Within r2SCAN+rVV10, a Zn monomer on Os(0001) is found to have a nearest-neighbor Os distance at the saddle point of the minimum-barrier hop of 2.49 angstrom, a perpendicular height at the transition state for the most favourable hop, referenced to the clean surface's highest atom of 2.03 angstrom, a Bader charge at the transition state of the lowest-barrier hop of 0.33 e and a magnitude of the adatom's Hirshfeld magnetic moment (spin only) at the easiest hop's transition state of 0.00 μB.